Within r²SCAN+rVV10, a freestanding (111)-oriented HfO2 thin film 5 cation layers thick, cut from the ferroelectric orthorhombic Pca2_1 phase (polar axis c, with 1 NH3 taken up on each face per 45 Å² cell) (remark: not checked against measurements) is found to have a mean bond length of NH3 bound to 1 cation (at the polarization's negative face) of 2.29 Å, a mean Bader charge of NH3 bound to 1 cation (at the polarization's negative face) of 0.09 e, a mean bond length of O bound to 2 cations (at the polarization's negative face) of 2.00 Å, a mean Bader charge of O bound to 2 cations (at the polarization's negative face) of -1.27 e, a mean bond length of O bound to 3 cations (at the polarization's negative face) of 2.13 Å and a mean Bader charge of O bound to 3 cations (at the polarization's negative face) of -1.33 e. a free-standing (001) film of 6 cation layers cut from tetragonal (P42/nmc) Hf0.5Zr0.5O2 (indexed on a 3.6 × 3.6 × 5.2 Å cell, Hf and Zr in alternate planes, with 1 NH3 taken up on each face per 26 Å² cell) was studied in r²SCAN+rVV10 (remark: not checked against measurements; the film left that phase as it relaxed, and what it became depends on the search), where its mean bond length of NH3 bound to 1 cation (at the surface) equals 2.38 Å, its mean Bader charge of NH3 bound to 1 cation (at the surface) equals 0.05 e, its mean bond length of O bound to 2 cations (at the surface) equals 2.04 Å, its mean Bader charge of O bound to 2 cations (at the surface) equals -1.30 e, its mean bond length of O bound to 3 cations (at the surface) equals 2.06 Å and its mean Bader charge of O bound to 3 cations (at the surface) equals -1.30 e.